Simulation summary

crystal  system  functional  remark  IR band strength gained per cell, quoted for a single line with the same peak height [km/mol]
SiO2(101) (α-cristobalite, 4.9 single silanols/nm²)  gain peak (mostly the O-H stretch of weakly hydrogen-bonded OH bonded to Si) in the infrared difference spectrum (after less before, reacting groups only, field normal to the surface, 20 cm-1 line width) of the step O-Ru(C5H5)(CO)2* + H2O → O-Ru(OH)(CO)2* + CpH (earlier: RuCpEt(CO)2 binds at O-H and loses Et as C2H6), 1.6 nm² surface cell  r2SCAN+rVV10  not checked against measurements; the product may have lower forms  10